DFT results

DFT-PBE run on TaNb2Sn (space group P42/mmc) finished: bulk elastic modulus = 169 GPa
HSEsol run on barium strontium silver phosphide Ba2SrAg3P3 (space group P3m1) finished: computed Eg = 0.62 eV
r²SCAN+U run on strontium cobalt iron oxide Sr5Co2Fe2O11 (space group I4/mmm) finished: computed Eg^dir = 1.47 eV
DFT (r2SCAN) run on lanthanum molybdenum carbide LaMo4C4 (space group I4/m) finished: bulk elastic modulus = 203 GPa
hybrid DFT (HSE06) run on Cu2AsP3 (space group P-1) finished: computed Eg^dir = 1.34 eV
DFT (r2SCAN) run on vanadium rhenium boride VRe3B2 (space group Fmm2) finished: net spin moment = 0.00 μ_B/atom
r²SCAN+rVV10 run on InCl (space group Pnma) finished: formation energy from the elements = -0.99 eV atom⁻¹ [observed: InCl (cubic, P213): formation enthalpy -186 kJ/mol]
hybrid DFT (HSE06) run on LiZnBO3 (space group Cc) finished: computed Eg^dir = 5.77 eV, ρ = 3.50 g cm⁻³, signed distance to the hull of all other phases (positive above) = -8 meV atom⁻¹
r²SCAN+rVV10 run on scandium ruthenium antimonide ScRu2Sb (space group Fm-3m) finished: net spin moment = 0.00 μ_B/atom
r²SCAN+rVV10 run on KGeF3 (space group R-3m) finished: ρ = 3.16 g cm⁻³, cohesive energy per atom = 4.15 eV atom⁻¹
r²SCAN+U run on cobalt chloride CoCl2 (space group I-42d) finished: formation energy from the elements = -1.03 eV atom⁻¹ [observed: CoCl2 (R-3m): formation enthalpy -1.072 eV/atom (298 K)]
HSEsol run on magnesium zinc telluride MgZnTe2 (space group P-4m2) finished: computed Eg^dir = 2.58 eV, ρ = 4.71 g cm⁻³, signed distance to the hull of all other phases (positive above) = 13 meV atom⁻¹
DFT-PBE run on iron oxide Fe2O3 (space group P3121) finished: formation energy from the elements = -1.17 eV atom⁻¹ [observed: Fe2O3 (trigonal, R-3c): formation enthalpy -824 kJ/mol, or -1.71 eV/atom]
evGW0 run on Ba4NI4F (space group I222) finished: computed Eg = 3.19 eV
r²SCAN+U run on Fe2CrRuO6 (space group R3) finished: net spin moment = 0.40 μ_B/atom
HSEsol run on AgGaSiS4 (space group I-4) finished: formation energy from the elements = -0.68 eV atom⁻¹